DFT results

At the PBEsol, with HSE06's band energies level, Tl2O (P-3m1) (carriers: holes) shows an acoustic scattering fraction of the p-type resistivity ρac/ρ (nearest 5%) of 20 % and a hole density-of-states effective mass (HSE06 bands) of 1.87 m_0.

According to PBEsol, with HSE06's band energies, BeSiSb2 (Pna21) has an acoustic scattering fraction of the p-type resistivity ρac/ρ (nearest 5%) of 20 %, a momentum relaxation time τm for holes of 500 fs, a hole mobility along the highest-mobility axis (full matrix elements) of 4600 cm2/V·s, a magnitude of the thermoelectric power α for hole doping of 10¹⁸ cm⁻³ within that model of 270 μV K⁻¹, a hole density-of-states effective mass (HSE06 bands) of 0.26 m_0 and a weighted hole mobility μ(m*_DOS/me)^(3/2) of 430 cm2/V·s.

According to PBEsol, with HSE06's band energies, WMo2Se2S4 (P3m1) (carriers: holes) has an acoustic scattering fraction of the p-type resistivity ρac/ρ (nearest 5%) of 10 % and a hole density-of-states effective mass (HSE06 bands) of 0.93 m_0.

According to PBEsol, with HSE06's band energies, chalcopyrite CuBSe2 (I-42d) (carriers: holes) has an acoustic scattering fraction of the p-type resistivity ρac/ρ (nearest 5%) of 10 % and a hole density-of-states effective mass (HSE06 bands) of 0.57 m_0.

At the PBEsol, with HSE06's band energies level, 2H-SnS2 (carriers: holes) shows an acoustic scattering fraction of the p-type resistivity ρac/ρ (nearest 5%) of 40 % and a hole density-of-states effective mass (HSE06 bands) of 4.73 m_0.

According to PBEsol, with HSE06's band energies, Cd4TeSeS2 (I-42m) has an acoustic scattering fraction of the p-type resistivity ρac/ρ (nearest 5%) of 5 %, a momentum relaxation time τm for holes of 28 fs, a c-axis hole mobility (tetragonal, trigonal or hexagonal crystal) of 47 cm2/V·s, a hole mobility along the highest-mobility axis (full matrix elements) of 83 cm2/V·s, a magnitude of the thermoelectric power α for hole doping of 10¹⁸ cm⁻³ within that model of 410 μV K⁻¹ and a hole density-of-states effective mass (HSE06 bands) of 0.58 m_0.

According to PBEsol, with HSE06's band energies, CaAl2Si2-type BaMg2As2 (carriers: holes) has an acoustic scattering fraction of the p-type resistivity ρac/ρ (nearest 5%) of 5 % and a hole density-of-states effective mass (HSE06 bands) of 0.60 m_0.

According to PBEsol, with HSE06's band energies, MgBe3Se4 (P-4m2) (carriers: holes) has an acoustic scattering fraction of the p-type resistivity ρac/ρ (nearest 5%) of 5 % and a hole density-of-states effective mass (HSE06 bands) of 0.79 m_0.

According to PBEsol, with HSE06's band energies, VBO4 (I41/amd) (carriers: holes) has an acoustic scattering fraction of the p-type resistivity ρac/ρ (nearest 5%) of 5 % and a hole density-of-states effective mass (HSE06 bands) of 3.19 m_0.

At the PBEsol, with HSE06's band energies level, ZnSe (P4/nmm) (carriers: both) shows an acoustic scattering fraction of the p-type resistivity ρac/ρ (nearest 5%) of 5 % and a hole density-of-states effective mass (HSE06 bands) of 0.69 m_0.

At the PBEsol, with HSE06's band energies level, AgIn5Se8 (P-42m) shows an acoustic scattering fraction of the p-type resistivity ρac/ρ (nearest 5%) of 10 %, a momentum relaxation time τm for holes of 3 fs, a c-axis hole mobility (tetragonal, trigonal or hexagonal crystal) of 1 cm2/V·s, a hole mobility along the highest-mobility axis (full matrix elements) of 6 cm2/V·s, a magnitude of the thermoelectric power α for hole doping of 10¹⁸ cm⁻³ within that model of 670 μV K⁻¹ and a hole density-of-states effective mass (HSE06 bands) of 5.41 m_0.

According to PBEsol, with HSE06's band energies, SiC (P-3m1) (carriers: holes) has an acoustic scattering fraction of the p-type resistivity ρac/ρ (nearest 5%) of 20 % and a hole density-of-states effective mass (HSE06 bands) of 2.52 m_0.

According to PBEsol, with HSE06's band energies, GaGeAsS (P-6m2) (carriers: holes) has an acoustic scattering fraction of the p-type resistivity ρac/ρ (nearest 5%) of 10 % and a hole density-of-states effective mass (HSE06 bands) of 0.55 m_0.

According to PBEsol, with HSE06's band energies, RuSi2 (Cmce) has an acoustic scattering fraction of the p-type resistivity ρac/ρ (nearest 5%) of 0.00 %, a momentum relaxation time τm for holes of 170 fs, a hole mobility along the highest-mobility axis (full matrix elements) of 1700 cm2/V·s, a magnitude of the thermoelectric power α for hole doping of 10¹⁸ cm⁻³ within that model of 230 μV K⁻¹, a hole density-of-states effective mass (HSE06 bands) of 0.19 m_0 and a weighted hole mobility μ(m*_DOS/me)^(3/2) of 130 cm2/V·s.

At the PBEsol, with HSE06's band energies level, 2H-MoSe2 (P63/mmc) shows an acoustic scattering fraction of the p-type resistivity ρac/ρ (nearest 5%) of 55 %, a momentum relaxation time τm for holes of 82 fs, a c-axis hole mobility (tetragonal, trigonal or hexagonal crystal) of 100 cm2/V·s, a hole mobility along the highest-mobility axis (full matrix elements) of 180 cm2/V·s, a magnitude of the thermoelectric power α for hole doping of 10¹⁸ cm⁻³ within that model of 440 μV K⁻¹ and a hole density-of-states effective mass (HSE06 bands) of 0.89 m_0.

At the PBEsol, with HSE06's band energies level, TlYS2 (R-3m) (carriers: holes) shows an acoustic scattering fraction of the p-type resistivity ρac/ρ (nearest 5%) of 0.00 % and a hole density-of-states effective mass (HSE06 bands) of 0.39 m_0.